Relaxed structures from a DFT study of As on Ga's site at the As core of the perfect 60° dislocation in GaAs (F-43m)

They can include metastable forms and reference structures, such as a clean host or a free molecule. Learned potentials proposed many of the starting structures, and made any amorphous part.

Carriers that the clean core traps (288 As and 288 Ga atoms, charge +1), relaxed in r2SCAN:
576
Lattice="18.9511 -19.7375 -0.8986 22.6495 19.7375 0.508 0 0 16.0337" pbc="T T T"
As 24.825 -0.433 -0.228
As 23.016 -3.708 0.01
Ga 18.337 -2.879 -0.006
Ga 25.324 -2.871 0.013
Ga 23.184 -6.173 0.139
As 16.098 -3.753 0.082
As 20.645 -16.86 0.211
Ga 23.025 -16.025 0.207
As 23.19 -13.558 0.237
As 25.608 -10.275 0.23
Ga 20.93 -9.453 0.222
As 20.876 -6.992 0.161
As 27.959 -6.921 0.205
Ga 16.27 -6.194 0.221
As 30.338 -3.436 0.189
Ga 16.122 -16.037 0.269
As 16.276 -13.582 0.329
Ga 25.555 -12.766 0.251
Ga 18.581 -12.742 0.267
As 18.625 -10.285 0.268
Ga 27.955 -9.441 0.27
Ga 30.301 -5.993 0.272
Ga 14.071 -9.481 0.387
As 14.013 -7.058 0.39
Ga 11.647 -3.016 0.413
As 11.139 -0.642 0.385
As 11.786 -10.288 0.514
Ga 32.877 -2.74 0.495
Ga 9.476 -6.366 0.622
As 7.163 -7.047 0.727
As 9.472 -3.984 0.748
As 40.426 -0.436 0.666
As 33.502 -0.318 0.74
Ga 35.912 0.443 0.696
As 36.46 2.867 0.841
Ga 5.17 -2.854 0.879
Ga 1.197 0.442 1.049
Ga 32.139 3.97 1.01
Ga 34.445 7.043 0.963
As 5.708 -0.439 1.075
Ga 8.133 0.334 1.069
As 8.822 2.745 1.138
As 29.902 3.112 1.146
As 32.131 6.359 1.063
As 11.315 6.002 1.25
Ga 27.563 7.078 1.242
Ga 29.815 10.283 1.166
Ga 11.357 3.451 1.264
Ga 13.651 6.922 1.326
As 13.657 9.444 1.275
As 27.523 9.498 1.259
Ga 16.002 10.27 1.349
Ga 25.331 13.59 1.342
Ga 25.448 3.744 1.415
As 18.405 6.151 1.408
As 25.314 6.189 1.355
Ga 20.711 6.982 1.404
As 20.669 9.444 1.377
Ga 22.973 10.281 1.352
As 23.028 12.739 1.381
As 16.064 12.759 1.355
Ga 18.423 13.556 1.397
As 25.504 16.042 1.423
As 14.447 -0.542 1.542
As 16.253 2.834 1.462
As 23.212 2.86 1.506
Ga 18.556 3.686 1.492
As 18.621 16.021 1.46
Ga 20.995 16.864 1.467
As 21.365 -0.44 1.75
Ga 16.677 0.387 1.668
Ga 23.623 0.42 1.733
As 28.275 -0.357 1.775
As 19.519 -3.716 2.021
Ga 21.797 -2.882 1.983
As 26.606 -3.657 2.062
Ga 14.933 -2.926 2.068
Ga 28.951 -2.771 2.121
Ga 30.27 0.905 2.07
Ga 19.536 -16.023 2.223
Ga 22.041 -12.734 2.241
As 22.095 -10.268 2.229
Ga 24.426 -9.454 2.224
As 17.422 -7.013 2.226
As 24.391 -6.977 2.16
Ga 19.702 -6.171 2.157
Ga 26.718 -6.138 2.185
As 17.2 -16.884 2.261
As 19.711 -13.564 2.264
Ga 15.182 -12.73 2.347
As 29.119 -10.319 2.293
Ga 17.486 -9.46 2.276
As 31.477 -6.888 2.307
As 15.201 -10.295 2.376
Ga 12.873 -6.264 2.411
As 12.749 -3.851 2.398
Ga 10.641 -9.519 2.541
Ga 33.854 -6.124 2.454
As 34.015 -3.638 2.507
As 10.615 -7.121 2.599
Ga 36.451 -2.863 2.57
As 36.97 -0.432 2.689
Ga 39.351 0.42 2.679
Ga 6.075 -6.205 2.755
Ga 8.462 -3.091 2.793
Ga 32.571 0.729 2.789
As 6.16 -3.775 2.858
Ga 35.462 3.789 2.863
As 35.54 6.211 2.946
As 2.269 -0.414 3.048
As 33.171 3.086 2.983
As 9.047 -0.724 3.096
Ga 4.647 0.438 3.077
As 5.204 2.864 3.108
Ga 7.653 3.621 3.137
Ga 30.997 7.118 3.09
As 30.966 9.519 3.148
Ga 28.763 3.907 3.167
As 7.76 6.113 3.161
As 28.718 6.314 3.229
Ga 10.14 6.889 3.233
As 12.668 2.706 3.307
As 24.113 9.457 3.349
Ga 12.488 10.318 3.258
Ga 26.394 10.307 3.279
As 26.426 12.743 3.33
Ga 13.147 0.237 3.424
As 26.6 2.915 3.425
Ga 14.988 3.636 3.423
As 14.878 6.122 3.354
As 21.882 6.159 3.413
Ga 17.206 6.965 3.398
Ga 24.161 7.008 3.362
As 17.179 9.443 3.362
Ga 19.508 10.263 3.381
As 19.571 12.729 3.399
Ga 21.9 13.565 3.395
Ga 24.432 16.89 3.441
As 19.767 2.857 3.522
Ga 22.042 3.703 3.495
As 22.097 16.023 3.462
As 17.9 -0.445 3.72
Ga 20.162 0.41 3.713
Ga 27.046 0.498 3.727
As 24.825 -0.433 3.781
As 23.016 -3.708 4.018
Ga 18.338 -2.879 4.002
Ga 25.324 -2.871 4.022
Ga 23.184 -6.173 4.148
As 16.099 -3.753 4.091
As 20.645 -16.86 4.22
Ga 23.025 -16.025 4.216
As 23.19 -13.558 4.245
As 25.608 -10.275 4.238
Ga 20.93 -9.453 4.23
As 20.876 -6.992 4.169
As 27.959 -6.921 4.214
Ga 16.27 -6.194 4.23
As 30.338 -3.436 4.198
Ga 16.122 -16.037 4.277
As 16.276 -13.582 4.338
Ga 25.555 -12.766 4.26
Ga 18.581 -12.741 4.275
As 18.625 -10.285 4.276
Ga 27.955 -9.441 4.278
Ga 30.301 -5.993 4.28
Ga 14.071 -9.481 4.395
As 14.013 -7.058 4.398
Ga 11.645 -3.015 4.422
As 11.138 -0.641 4.39
As 11.786 -10.288 4.522
Ga 32.877 -2.74 4.504
Ga 9.476 -6.366 4.63
As 7.163 -7.047 4.736
As 40.426 -0.436 4.675
As 33.502 -0.319 4.749
Ga 35.912 0.443 4.704
As 9.471 -3.984 4.757
As 36.46 2.867 4.849
Ga 5.171 -2.854 4.887
Ga 32.139 3.971 5.018
Ga 34.445 7.044 4.971
As 5.707 -0.438 5.084
Ga 8.131 0.334 5.077
Ga 1.196 0.442 5.058
As 8.821 2.745 5.146
As 32.131 6.359 5.072
As 29.903 3.112 5.155
Ga 29.815 10.283 5.174
Ga 11.357 3.45 5.273
As 11.315 6.001 5.258
Ga 13.651 6.922 5.335
Ga 27.563 7.078 5.25
As 13.657 9.444 5.283
As 27.523 9.498 5.268
Ga 25.331 13.59 5.35
Ga 25.448 3.744 5.423
As 18.405 6.151 5.416
As 25.314 6.189 5.363
Ga 20.711 6.982 5.413
As 20.669 9.444 5.385
Ga 16.002 10.27 5.357
Ga 22.973 10.281 5.36
As 23.028 12.739 5.39
As 16.064 12.759 5.363
Ga 18.423 13.556 5.406
As 25.504 16.042 5.431
As 16.253 2.834 5.471
As 23.212 2.86 5.515
Ga 18.556 3.686 5.501
As 18.621 16.021 5.469
Ga 20.995 16.864 5.476
As 14.447 -0.541 5.55
Ga 16.677 0.387 5.676
Ga 23.623 0.42 5.742
As 21.365 -0.44 5.759
As 28.275 -0.357 5.783
As 19.519 -3.716 6.029
Ga 21.797 -2.882 5.992
As 26.606 -3.658 6.071
Ga 14.933 -2.925 6.076
Ga 28.951 -2.771 6.13
Ga 30.269 0.905 6.076
Ga 19.536 -16.023 6.231
Ga 22.041 -12.734 6.249
As 22.095 -10.268 6.237
Ga 24.425 -9.454 6.232
As 17.423 -7.013 6.235
As 24.391 -6.977 6.168
Ga 19.702 -6.171 6.165
Ga 26.718 -6.138 6.194
As 17.199 -16.884 6.27
As 19.711 -13.564 6.272
As 29.119 -10.319 6.302
Ga 17.486 -9.46 6.285
As 31.477 -6.888 6.316
Ga 15.182 -12.73 6.355
As 15.201 -10.295 6.385
Ga 12.873 -6.263 6.42
As 12.749 -3.851 6.406
Ga 10.641 -9.519 6.549
Ga 33.854 -6.124 6.463
As 34.015 -3.638 6.515
As 10.615 -7.121 6.608
Ga 36.451 -2.863 6.579
As 36.97 -0.432 6.698
Ga 39.351 0.42 6.687
Ga 6.075 -6.205 6.763
Ga 8.462 -3.089 6.802
Ga 32.571 0.73 6.796
As 6.16 -3.774 6.867
Ga 35.462 3.789 6.872
As 33.171 3.086 6.991
As 35.54 6.211 6.955
As 9.048 -0.723 7.103
As 2.27 -0.414 7.057
Ga 4.648 0.438 7.086
As 5.204 2.864 7.116
Ga 7.653 3.621 7.145
Ga 30.997 7.118 7.099
Ga 28.763 3.908 7.176
As 7.76 6.112 7.17
As 28.718 6.314 7.237
Ga 10.14 6.889 7.242
As 30.966 9.519 7.156
As 12.668 2.705 7.316
Ga 12.488 10.318 7.266
Ga 26.394 10.308 7.288
As 26.426 12.744 7.338
Ga 13.149 0.237 7.433
As 26.6 2.915 7.434
Ga 14.988 3.636 7.431
As 14.879 6.122 7.363
As 21.882 6.159 7.422
Ga 17.206 6.965 7.407
Ga 24.161 7.008 7.371
As 17.179 9.443 7.37
As 24.113 9.457 7.357
Ga 19.508 10.263 7.389
As 19.572 12.729 7.407
Ga 21.9 13.565 7.403
Ga 24.432 16.891 7.45
As 19.767 2.857 7.53
Ga 22.042 3.703 7.503
As 22.098 16.023 7.471
As 17.9 -0.445 7.728
Ga 20.162 0.41 7.722
Ga 27.046 0.499 7.735
As 24.825 -0.433 7.789
As 23.016 -3.708 8.027
Ga 18.337 -2.879 8.011
Ga 25.324 -2.871 8.03
As 16.099 -3.753 8.099
As 20.645 -16.86 8.228
Ga 23.025 -16.025 8.224
As 25.608 -10.275 8.247
Ga 20.93 -9.453 8.239
As 20.876 -6.992 8.178
As 27.959 -6.921 8.222
Ga 16.27 -6.194 8.238
Ga 23.184 -6.173 8.156
As 30.337 -3.436 8.206
Ga 16.122 -16.037 8.286
As 16.276 -13.582 8.346
As 23.19 -13.558 8.253
Ga 25.555 -12.766 8.268
Ga 18.581 -12.741 8.283
As 18.625 -10.285 8.284
Ga 27.955 -9.441 8.287
Ga 30.301 -5.993 8.289
Ga 14.071 -9.48 8.404
As 14.013 -7.058 8.407
Ga 11.646 -3.015 8.43
As 11.139 -0.641 8.399
As 11.786 -10.288 8.531
Ga 32.877 -2.74 8.512
Ga 9.476 -6.366 8.639
As 7.163 -7.047 8.744
As 40.426 -0.436 8.683
Ga 35.912 0.443 8.713
As 9.472 -3.984 8.765
As 33.502 -0.319 8.757
Ga 5.17 -2.854 8.896
As 36.46 2.867 8.857
Ga 32.139 3.971 9.026
Ga 34.445 7.043 8.98
As 5.708 -0.439 9.092
Ga 8.133 0.333 9.085
Ga 1.196 0.442 9.066
As 32.131 6.359 9.08
As 8.822 2.744 9.155
As 29.903 3.112 9.163
Ga 29.815 10.283 9.183
Ga 11.357 3.451 9.281
As 11.315 6.001 9.266
Ga 13.651 6.922 9.343
Ga 27.563 7.078 9.259
As 13.657 9.444 9.292
As 27.523 9.498 9.276
Ga 25.448 3.744 9.432
As 18.405 6.151 9.425
As 25.314 6.189 9.371
Ga 20.711 6.982 9.421
As 20.669 9.444 9.394
Ga 16.002 10.27 9.366
Ga 22.973 10.281 9.369
As 23.028 12.739 9.398
As 16.064 12.759 9.372
Ga 18.423 13.556 9.414
Ga 25.331 13.59 9.358
As 25.504 16.042 9.44
As 16.253 2.834 9.479
As 23.212 2.86 9.523
Ga 18.556 3.686 9.509
As 18.621 16.021 9.477
Ga 20.995 16.864 9.484
As 14.447 -0.541 9.559
Ga 16.677 0.387 9.685
As 21.365 -0.44 9.767
As 28.275 -0.357 9.792
Ga 23.623 0.42 9.75
As 19.519 -3.716 10.037
Ga 21.797 -2.882 10
As 26.606 -3.658 10.079
Ga 14.933 -2.925 10.084
Ga 28.951 -2.771 10.138
Ga 30.269 0.905 10.086
Ga 19.536 -16.023 10.24
As 22.095 -10.268 10.246
Ga 24.425 -9.454 10.241
As 17.422 -7.013 10.243
As 24.391 -6.977 10.177
Ga 19.702 -6.171 10.174
Ga 26.718 -6.138 10.202
As 17.2 -16.884 10.278
As 19.711 -13.564 10.281
Ga 22.041 -12.734 10.258
As 29.119 -10.319 10.31
Ga 17.486 -9.46 10.293
As 31.477 -6.888 10.324
Ga 15.182 -12.73 10.364
As 15.201 -10.295 10.393
Ga 12.873 -6.264 10.428
As 12.749 -3.851 10.415
Ga 33.854 -6.124 10.471
As 34.015 -3.638 10.523
Ga 10.641 -9.52 10.557
As 10.615 -7.121 10.616
Ga 36.451 -2.863 10.587
As 36.97 -0.432 10.706
Ga 39.351 0.42 10.696
Ga 6.075 -6.205 10.772
Ga 8.462 -3.09 10.811
Ga 32.571 0.73 10.805
As 6.16 -3.774 10.875
Ga 35.462 3.789 10.88
As 33.171 3.086 11
As 35.54 6.211 10.963
As 9.048 -0.724 11.112
As 2.27 -0.414 11.065
Ga 4.648 0.438 11.094
As 5.204 2.865 11.125
Ga 30.997 7.118 11.107
Ga 7.653 3.622 11.153
Ga 28.763 3.908 11.184
As 7.76 6.113 11.178
As 28.718 6.315 11.246
Ga 10.14 6.889 11.25
As 30.966 9.519 11.165
As 12.668 2.705 11.324
Ga 12.488 10.318 11.275
Ga 26.394 10.308 11.296
As 26.426 12.744 11.346
Ga 13.148 0.237 11.441
As 26.6 2.915 11.442
Ga 14.988 3.636 11.44
As 14.879 6.122 11.371
As 21.882 6.159 11.43
Ga 17.206 6.965 11.415
Ga 24.161 7.008 11.379
As 17.179 9.443 11.379
As 24.113 9.457 11.365
Ga 19.508 10.263 11.397
As 19.572 12.729 11.416
Ga 21.9 13.565 11.412
As 19.767 2.857 11.539
Ga 22.042 3.703 11.512
As 22.098 16.024 11.479
Ga 24.432 16.891 11.458
As 17.9 -0.445 11.736
Ga 20.161 0.41 11.73
Ga 27.046 0.498 11.744
As 24.825 -0.433 11.798
As 23.016 -3.708 12.035
Ga 18.337 -2.879 12.019
Ga 25.324 -2.871 12.039
As 16.099 -3.753 12.107
As 20.645 -16.86 12.237
Ga 23.025 -16.025 12.232
Ga 20.93 -9.453 12.247
As 20.876 -6.992 12.186
As 27.959 -6.921 12.231
Ga 16.27 -6.194 12.247
Ga 23.184 -6.173 12.165
As 30.337 -3.436 12.215
Ga 16.122 -16.037 12.294
As 23.19 -13.558 12.262
Ga 25.555 -12.766 12.277
Ga 18.581 -12.742 12.292
As 18.625 -10.285 12.293
As 25.608 -10.275 12.255
Ga 27.955 -9.441 12.295
Ga 30.301 -5.993 12.297
As 16.276 -13.582 12.354
Ga 14.071 -9.481 12.412
As 14.013 -7.058 12.415
Ga 11.645 -3.015 12.438
As 11.139 -0.641 12.407
As 11.786 -10.288 12.539
Ga 32.877 -2.74 12.521
Ga 9.476 -6.366 12.647
As 40.426 -0.436 12.692
Ga 35.912 0.443 12.721
As 7.163 -7.047 12.752
As 9.471 -3.984 12.774
As 33.502 -0.319 12.765
Ga 5.171 -2.854 12.904
As 36.46 2.866 12.866
Ga 32.139 3.971 13.035
Ga 34.445 7.043 12.988
As 5.709 -0.438 13.1
Ga 8.134 0.334 13.094
Ga 1.197 0.442 13.074
As 32.131 6.359 13.088
As 8.822 2.745 13.163
As 29.902 3.112 13.171
Ga 29.815 10.283 13.191
Ga 11.357 3.451 13.29
As 11.315 6.001 13.275
Ga 27.563 7.078 13.267
As 13.657 9.444 13.3
As 27.523 9.498 13.284
Ga 25.448 3.744 13.44
As 18.405 6.151 13.433
As 25.314 6.189 13.38
Ga 13.651 6.922 13.351
Ga 20.711 6.982 13.429
As 20.669 9.444 13.402
Ga 16.002 10.27 13.374
Ga 22.973 10.282 13.377
As 23.028 12.739 13.407
As 16.064 12.759 13.38
Ga 18.423 13.556 13.423
Ga 25.331 13.59 13.367
As 25.505 16.042 13.448
As 16.253 2.834 13.487
As 23.212 2.86 13.532
Ga 18.556 3.686 13.518
As 18.621 16.021 13.485
Ga 20.995 16.864 13.493
As 14.446 -0.541 13.567
Ga 16.677 0.387 13.693
As 21.365 -0.44 13.775
As 28.275 -0.357 13.8
Ga 23.623 0.42 13.759
As 19.519 -3.716 14.046
Ga 21.797 -2.882 14.009
As 26.606 -3.658 14.088
Ga 14.932 -2.925 14.093
Ga 28.951 -2.771 14.147
Ga 30.269 0.905 14.093
Ga 19.536 -16.023 14.248
Ga 24.425 -9.454 14.249
As 24.391 -6.977 14.185
Ga 19.702 -6.171 14.182
Ga 26.718 -6.138 14.21
As 17.199 -16.884 14.287
As 19.711 -13.564 14.289
Ga 22.041 -12.734 14.266
As 22.095 -10.268 14.254
As 29.119 -10.319 14.318
Ga 17.486 -9.46 14.301
As 17.422 -7.013 14.252
As 31.477 -6.888 14.333
Ga 15.182 -12.73 14.372
As 15.201 -10.295 14.402
Ga 12.873 -6.264 14.436
As 12.749 -3.852 14.422
Ga 33.854 -6.124 14.479
As 34.015 -3.638 14.532
Ga 10.641 -9.52 14.566
As 10.615 -7.121 14.625
Ga 36.451 -2.863 14.596
As 36.97 -0.432 14.715
Ga 39.351 0.42 14.704
Ga 6.075 -6.205 14.78
Ga 8.462 -3.089 14.819
Ga 32.571 0.73 14.813
As 6.16 -3.774 14.884
Ga 35.462 3.789 14.889
As 33.171 3.086 15.008
As 35.54 6.211 14.972
As 9.049 -0.724 15.121
As 2.27 -0.414 15.073
Ga 4.649 0.438 15.102
As 5.204 2.864 15.133
Ga 30.997 7.118 15.115
Ga 7.653 3.621 15.162
Ga 28.763 3.908 15.193
As 7.76 6.112 15.187
As 30.966 9.519 15.173
As 12.668 2.705 15.332
As 28.718 6.314 15.254
Ga 10.14 6.889 15.258
Ga 12.488 10.318 15.283
Ga 26.394 10.308 15.304
Ga 14.988 3.636 15.448
As 14.878 6.122 15.38
As 21.882 6.159 15.439
Ga 17.206 6.965 15.423
Ga 24.161 7.008 15.388
As 17.179 9.443 15.387
As 24.113 9.457 15.374
Ga 19.508 10.263 15.406
As 19.572 12.729 15.424
As 26.426 12.743 15.355
Ga 21.9 13.565 15.42
Ga 13.147 0.237 15.451
As 19.767 2.857 15.547
As 26.6 2.915 15.451
Ga 22.041 3.703 15.52
As 22.098 16.023 15.487
Ga 24.432 16.891 15.467
As 17.899 -0.445 15.745
Ga 20.161 0.41 15.738
Ga 27.046 0.498 15.752
